compound, space group, functional, result
B4 Ir2 Rh3 Sr2, Fmmm, r2SCAN meta-GGA, R at λ = 450 nm 43 %; R at λ = 550 nm 48 %; R at λ = 633 nm 51 %; R at λ = 650 nm 51 %
ordered Mg0.25Zn0.75Rh, R-3m, r2SCAN meta-GGA, absorption cross section per unit volume of a small sphere in water from 400 to 700 nm 22 μm²/μm³; absorption cross section per unit volume of a small sphere in water from 700 to 1350 nm 6.1 μm²/μm³